{"compound": "hexagonal Ag₃Au₂La₃", "space_group": "P6̄2m", "system": "(101̄0) face, slab thickness = 12.9 Å", "method": "r²SCAN+SOC", "calculated bandgap [eV]": 0.0}
{"compound": "orthorhombic B₄PAsSb₂", "space_group": "Pmm2", "method": "TASK", "calculated largest energy gap near the Fermi level [eV]": 0.353, "calculated HOMO-LUMO gap [eV]": 0.353}
{"compound": "Rb2TiCl4Br2", "space_group": "I4/mmm", "system": "(100) surface, 10.7 Å film", "method": "PET-OMat-S (machine-learned potential)", "surface energy σ [J/m2]": 0.1}
{"compound": "trigonal TiZrHf₂Se₈", "space_group": "P3m1", "system": "neutral interstitial F atom (Fᵢ), relative to the pure elements, supercell of 36 atoms", "method": "r²SCAN+D3(BJ)", "formation enthalpy [eV]": -1.6}